Computed values

Calculations on the (11-20) surface of RuNi3Cu2 [P3m1] (6.3 Å film) with DFT-PBEsol yield a magnetic moment of 0.35 μB per atom.
Calculations on the MnPt₇Si₂(100) surface [I4/mmm] (t_film = 7.9 Å) with HSE12s (remark: not the ground state) yield a magnetic moment of 0.51 μB per atom.
With DFT-PBEsol, we obtain for a thin (111)-oriented layer of La₆CSb₂ (slab thickness of about 12 Å, indexed in the ordered cell, La atoms nearest the surface replaced with Gd) a magnetic moment of 2.52 μB per atom.
With r2SCAN+rVV10, we obtain for K₂NaCrF₆ [Fm3̄m] a magnetic moment of 0.30 μB per atom.
With r2SCAN+D3(BJ), we obtain for a nanosheet of NbMn₂S₆ [C2/m] (2L) a magnetic moment of 0.58 μB per atom.
With DFT-HSE06, we obtain for SrCaMg₂Co₂Ga₄ [P4/mmm] a magnetic moment of 0.23 μB per atom.
With DFT-r2SCAN, we obtain for CaMgV₄O₁₀ [Amm2] a magnetic moment of 0.25 μB per atom.
Calculations on RbKMn₂F₆ [I4̄2m] with DFT-HSE06 (remark: not the ground state) yield a magnetic moment of 1.00 μB per atom.
With DFT-HSE06, we obtain for Ba3RuFe2O9 [P-3m1] a magnetic moment of 0.80 μB per atom.
With HSE12, we obtain for a (110) film of WMoGe4 (about 9 Å thick, with V for the outermost Mo) a magnetic moment of 0.32 μB per atom.
With DFT-PBEsol, we obtain for the Ti₅Zn₄Al(101) surface [P4/mmm] (t_film = 8.3 Å) a magnetic moment of 0.30 μB per atom.
With DFT-PBEsol, we obtain for the PbCuF₄(100) surface [C2/m] (t_film = 11.7 Å) a magnetic moment of 0.17 μB per atom.
Calculations on the Ni₅Sn(100) surface [Cmmm] (t_film = 5.5 Å) with BEEF-vdW yield a magnetic moment of 0.24 μB per atom.
With DFT (LDA), we obtain for a (0001) film of Co (about 10 Å thick, with Ir for the outermost Co) a magnetic moment of 1.05 μB per atom.
Calculations on LaBiFe2O6 [R32] with DFT-PBEsol yield a magnetic moment of 0.60 μB per atom.
With DFT-HSE06, we obtain for the Co₃PdNi(112̄0) surface [R3m] (t_film = 6.4 Å) (remark: doubtful: the run may have ended in a false, metastable or unconverged electronic or spin state) a magnetic moment of 1.46 μB per atom.
With DFT (LDA), we obtain for Mn2Fe4GeGa [Amm2] a magnetic moment of 1.21 μB per atom.
With DFT-HSE06, we obtain for FeCuAs2O6 [R3] (remark: doubtful) a magnetic moment of 0.30 μB per atom.
With DFT-PBEsol, we obtain for MgZn₃V₂O₈ [R3̄m] a magnetic moment of 0.14 μB per atom.
Calculations on HfZr₂TiMo₂O₁₂ [P1] with vdW-DF yield a magnetic moment of 0.22 μB per atom.
With r2SCAN+D3(BJ), we obtain for a nanosheet of ruthenium triiodide [P3̄1m] (2L) a magnetic moment of 0.25 μB per atom.
Calculations on the MnFe₄Al₃(110) surface [P4/mmm] (t_film = 6.0 Å) with DFT-r2SCAN yield a magnetic moment of 1.67 μB per atom.
Calculations on the (001) surface of Ni2Cu [I41/amd] (20.9 Å film) with DFT-PBEsol yield a magnetic moment of 0.33 μB per atom.
Calculations on the Ti₃Co₂Cu(110) surface [P4/mmm] (t_film = 8.3 Å) with DFT-r2SCAN (remark: doubtful) yield a magnetic moment of 0.00 μB per atom.
Calculations on the (10-10) surface of MnNi5 [P-62m] (14.8 Å film) with optB88-vdW yield a magnetic moment of 1.06 μB per atom.
Calculations on the Co₂Ni₂GeSi₃(110) surface [Fmm2] (t_film = 11.0 Å) with BEEF-vdW yield a magnetic moment of 0.05 μB per atom.
With DFT (LDA), we obtain for CoPd [P-6m2] a magnetic moment of 1.08 μB per atom. In experiments on CoPd (phase not stated), the saturation moment per atom is 1.16 μB.
With DFT (LDA), we obtain for the orthorhombic iron tetraboride(001) surface (t_film = 9.0 Å) a magnetic moment of 0.07 μB per atom.
Calculations on the Co₃CuAl₂(110) surface [P4mm] (t_film = 5.9 Å) with r2SCAN+rVV10 yield a magnetic moment of 0.79 μB per atom.
With DFT-PBEsol, we obtain for the Fe₂Ni₅(112̄0) surface [R3̄m] (t_film = 4.9 Å) a magnetic moment of 1.28 μB per atom.
With HSE06+D3(BJ), we obtain for titanous chloride [C2/c] a magnetic moment of 0.25 μB per atom.
With rev-vdW-DF2, we obtain for Mn₃FeSe₄F₄ [P3m1] a magnetic moment of 1.20 μB per atom.